formula & space group & theory & calculated minimum direct energy gap [eV] \\
\hline
ZnGa2SnAs4 (zinc gallium tin arsenide) & I-42m & HSE06 hybrid DFT & 1.03 \\